Calculated properties

reaction cyclo[C(CH3)(SiCl2)CHCHCHCH]* → (MeCp)* + SiCl2* on Si-terminated ZrSi2(021) (axes c < a < b)
functional: r2SCAN+rVV10//rev-vdW-DF2
remark: the same calculation in rev-vdW-DF2 missed its lab check
forward activation barrier from the adsorbed reactant: 0.96 eV

reaction Hf(N(CH3)2)2(NH2)* → Hf(N(CH3)2)2(NH)* + H* on Hf/N-terminated HfN(100)
functional: optB88-vdW//rev-vdW-DF2
remark: the same calculation in rev-vdW-DF2 missed its lab check; the program warned about an electronic state; the barrier may be too low, as DFT didn't follow the whole path
forward activation barrier from the adsorbed reactant: 0.78 eV

CHCHCCHCH* → CHCHC* + C₂H₂* reaction on silicon-terminated PtSi(011) (axes b < a < c)
functional: r2SCAN+rVV10//rev-vdW-DF2
remark: the same calculation in rev-vdW-DF2 missed its lab check
forward activation barrier from the adsorbed reactant: 2.85 eV

decomposition of surface-bound CH₃CH₂CH₂ to surface-bound CH₃CH₂CH and hydrogen adatom on Mo(110)
functional: optB88-vdW//rev-vdW-DF2
remark: the same calculation in rev-vdW-DF2 missed its lab check
forward activation barrier from the adsorbed reactant: 0.61 eV

loss of one Cl atom from adsorbed SiHCl₃ to the surface, forming SiHCl₂* and Cl*, on Si-terminated NbSi₂(101̄2)
functional: RPBE//rev-vdW-DF2
remark: the path may rise further; only an estimate, as no saddle converged; the reactant is unbound in this method, so this means little
forward activation barrier from the adsorbed reactant: 0.27 eV

decomposition of surface-bound CH₃C(CH)CH₃ to surface-bound CH₃C(C)CH₃ and hydrogen adatom on Ni(111)
functional: rev-vdW-DF2
remark: this method missed its lab check
forward activation barrier from the adsorbed reactant: 0.27 eV

the reaction Ni(CH3CH(CH2)NCHCHNCH(CH3)CH3)(iPr-dad)* → Ni(iPr-dad)* + CH3CH(CH2)NCHCHNCH(CH3)CH3* on Ni-terminated δ-Ni2Si(100) (axes b < a < c), iPr-dad: 1,4-diisopropyl-1,4-diazabutadiene
functional: r2SCAN+rVV10//rev-vdW-DF2
remark: the same calculation in rev-vdW-DF2 missed its lab check; the barrier may be too low, as DFT didn't follow the whole path
forward activation barrier from the adsorbed reactant: 0.44 eV

decomposition of surface-bound CH₂N to surface-bound CH₂ and nitrogen adatom on Cu(111)
functional: rev-vdW-DF2
remark: this method missed its lab check
forward activation barrier from the adsorbed reactant: 2.31 eV

the reaction HCO* → CH* + O* on N-terminated ε-TaN(10-11)
functional: optB88-vdW//rev-vdW-DF2
remark: the same calculation in rev-vdW-DF2 missed its lab check
forward activation barrier from the adsorbed reactant: 1.14 eV

the reaction NH2* → NH* + H* on W(110)
functional: r2SCAN+rVV10//rev-vdW-DF2
remark: the same calculation in rev-vdW-DF2 missed its lab check
forward activation barrier from the adsorbed reactant: 0.51 eV

the reaction Cu(CH3C(O)CHC(CH2)O)* → Cu* + CH3C(O)CHC(CH2)O* on Al-terminated θ-CuAl2(001)
functional: optB88-vdW//rev-vdW-DF2
remark: the same calculation in rev-vdW-DF2 missed its lab check
forward activation barrier from the adsorbed reactant: 0.20 eV

scission of surface-bound Ti(HF)NF₂ into surface-bound TiNF₂ and HF on the N/Ti termination of TiN(100)
functional: RPBE//rev-vdW-DF2
remark: a bond is so stretched that an adsorbate may be little more than its pieces; freeing the products takes more than this barrier; a reactant or product has no intact minimum
forward activation barrier from the adsorbed reactant: 0.01 eV

reaction Ru(C2H5)Cp(CO)2* → Ru(cyclo[CCHCHCHCH])(C2H5)(CO)2* + H* on Ru(0001) precovered with 3.8 NH per nm², surface cell area 1.59 nm²
functional: r2SCAN+rVV10//rev-vdW-DF2
remark: the same calculation in rev-vdW-DF2 missed its lab check on clean surfaces' barriers; the barrier may be too high, as the path starts above the reactants' lowest state
forward activation barrier from the adsorbed reactant: 0.47 eV
energy of the activated complex relative to the reactant in the gas phase: -2.29 eV
change in transition-state energy from the clean surface, with both energies relative to the gas: 0.88 eV

reaction Rh(C2H4)2(Cp)* → Rh(C2H4)(Cp)* + C2H4* on Si-terminated MnP-type RhSi(011) (axes b < a < c)
functional: RPBE//rev-vdW-DF2
remark: the reactant is unbound in this method, so this means little
forward activation barrier from the adsorbed reactant: 0.55 eV

WBr₂_ads → WBr_ads + Br_ads on silicon-terminated tetragonal WSi₂(112)
functional: r2SCAN+rVV10//rev-vdW-DF2
remark: the same calculation in rev-vdW-DF2 missed its lab check
forward activation barrier from the adsorbed reactant: 0.50 eV

reaction CHCHC* → C2H2* + C* on Si-terminated hexagonal MoSi2(10-11)
functional: optB88-vdW//rev-vdW-DF2
remark: the same calculation in rev-vdW-DF2 missed its lab check; the saddle has no imaginary mode on a rigid slab; the barrier may be too low, as DFT didn't follow the whole path
forward activation barrier from the adsorbed reactant: 1.69 eV

reaction cyclo[CCHCHCHCH]* → CHCHCHCHC* on Si-terminated TiSi(210) (axes b < c < a)
functional: r2SCAN+rVV10//rev-vdW-DF2
remark: the same calculation in rev-vdW-DF2 missed its lab check; a much lower path may exist
forward activation barrier from the adsorbed reactant: 1.78 eV

CH₃NH₂* dissociation to CH₃* + NH₂* on Si-terminated TiSi₂ (C54) (111)
functional: optB88-vdW//rev-vdW-DF2
remark: the same calculation in rev-vdW-DF2 missed its lab check
forward activation barrier from the adsorbed reactant: 1.79 eV
energy of the activated complex relative to the reactant in the gas phase: 0.92 eV

the reaction Ni(cyclo[CCHCHCHCH])(NO)* → Ni(NO)* + cyclo[CCHCHCHCH]* on Si-terminated NiSi2(111)
functional: r2SCAN+rVV10//rev-vdW-DF2
remark: the same calculation in rev-vdW-DF2 missed its lab check
forward activation barrier from the adsorbed reactant: 1.68 eV

reaction CF3C(O)2CHC(CF3)O* → hfac* + O* on Ir(111), hfac: hexafluoroacetylacetonate
functional: rev-vdW-DF2
remark: this method missed its lab check
forward activation barrier from the adsorbed reactant: 0.67 eV

scission of CH₂OH* into HCHO* and H* on the (011) face of IrSi terminated by Si (axes b < a < c)
functional: r2SCAN+rVV10//rev-vdW-DF2
remark: the same calculation in rev-vdW-DF2 missed its lab check
forward activation barrier from the adsorbed reactant: 0.50 eV

*AlH₂(CH₂CHCH₂) → *AlH(CH₂CHCH₂) + *H on the Al/Ir-terminated IrAl(110) facet
functional: rev-vdW-DF2
remark: this method missed its lab check; a bond is so stretched that an adsorbate may be little more than its pieces
forward activation barrier from the adsorbed reactant: 0.12 eV

Cl loss from adsorbed MoO(OH)Cl₂ to give MoO(OH)Cl* and Cl* on β-Mo₂N(001) with Mo/N termination
functional: r2SCAN+rVV10//rev-vdW-DF2
remark: the same calculation in rev-vdW-DF2 missed its lab check
forward activation barrier from the adsorbed reactant: 0.52 eV

the reaction SiH4* → SiH3* + H* on Sc/Si-terminated ScSi(010) (axes c < a < b)
functional: RPBE//rev-vdW-DF2
forward activation barrier from the adsorbed reactant: 0.31 eV
energy of the activated complex relative to the reactant in the gas phase: -0.32 eV

the reaction CH3CH(CH2)CH3* → CH3C(CH2)CH3* + H* on Al-terminated RuAl(100)
functional: RPBE//rev-vdW-DF2
forward activation barrier from the adsorbed reactant: 0.98 eV

SiH* → H* + Si* on Rh(111)
functional: r2SCAN+rVV10//rev-vdW-DF2
remark: the same calculation in rev-vdW-DF2 missed its lab check; the saddle is mainly another motion than the bond's breaking; the slab's lower magnetic state isn't used
forward activation barrier from the adsorbed reactant: 0.59 eV

loss of one H atom from adsorbed CHNH₂ to the surface, forming CNH₂* and H*, on Si-terminated TaSi₂(101̄2)
functional: RPBE//rev-vdW-DF2
remark: the surface itself rearranges
forward activation barrier from the adsorbed reactant: 0.95 eV

Mo(CO)₄* → Mo(CO)₃* + CO* on Si-terminated Mo₅Si₃(110)
functional: optB88-vdW//rev-vdW-DF2
remark: the same calculation in rev-vdW-DF2 missed its lab check
forward activation barrier from the adsorbed reactant: 0.10 eV

*AlBr₃ → *AlBr₂ + *Br on the Al/Sc-terminated Al₃Sc(111) facet
functional: r2SCAN+rVV10//rev-vdW-DF2
remark: the same calculation in rev-vdW-DF2 missed its lab check
forward activation barrier from the adsorbed reactant: 0.12 eV
energy of the activated complex relative to the reactant in the gas phase: -1.97 eV

elementary step CH₃O* → HCHO* + H* on the Al-terminated (110) surface of γ-TiAl
functional: r2SCAN+rVV10//rev-vdW-DF2
remark: the same calculation in rev-vdW-DF2 missed its lab check; the slab's lower magnetic state isn't used
forward activation barrier from the adsorbed reactant: 1.46 eV

loss of one N atom from adsorbed CH₂N to the surface, forming CH₂* and N*, on Si-terminated CoSi₂(111)
functional: optB88-vdW//rev-vdW-DF2
remark: the same calculation in rev-vdW-DF2 missed its lab check
forward activation barrier from the adsorbed reactant: 1.87 eV

reaction SiHOCH(CH2N(CH3)2)(CH3)* → SiOCH(CH2N(CH3)2)(CH3)* + H* on Ni/Si-terminated NiSi(010) (axes b < a < c)
functional: RPBE//rev-vdW-DF2
remark: the surface itself rearranges; the barrier may be too low, as DFT didn't follow the whole path
forward activation barrier from the adsorbed reactant: 0.61 eV